Calculated properties

1. vacant Ge site near the interface between a SiO$_{2}$ layer and the underlying Si$_{0.5}$Ge$_{0.5}$(001) held at the in-plane lattice constant of Si, 2.0 Å from interface 2 on the Si$_{0.5}$Ge$_{0.5}$ side, at a site with 1 Ge and 3 Si nearest neighbours: r2SCAN (remark: one site in one model; one charge is only metastable; a nearby site is lower; a lower state of another sort isn't counted; the defect moves or rebonds away from this site; includes a wider rearrangement of the stack; not converged with the cell's size; the same calculation in HSE06 missed its lab check) thermodynamic charge transition level ε(-1/-2) referenced to the Si$_{0.5}$Ge$_{0.5}$ valence band maximum 0.59 eV